According to r²SCAN, the (100) surface of Hf2Si (space group I4/mcm) (9.8 Å film) has a surface energy of 2.79 J m⁻².
According to HSE06, a neutral Ga-on-As antisite (site 1 of 4) in In4Ga3P3As4 (space group Cm) (42-atom cell, from the pure elements) (remark: doubtful: it includes the strain energy of another functional's geometry) has an E_f of 2.63 eV.
At the PET-OMat-S (machine-learned potential) level, CdNa₂STe (space group #156) shows a VRH shear modulus G of 11.83 GPa, a Young's modulus E in the Hill approximation of 30.69 GPa, a c11 of 50.27 GPa, a c12 of 24.78 GPa, a c13 of 14.05 GPa and a c33 of 31.42 GPa.
At the HSE06 level, a V_Si⁰ center (next to 4 Mo, 1 Nb and 5 Si) in Mo₂NbSi₆ (space group #21) (36-atom host supercell, chemical potentials taken from the elemental phases) (remark: doubtful: it includes the strain energy of another functional's geometry) shows an E_f of 2.11 eV.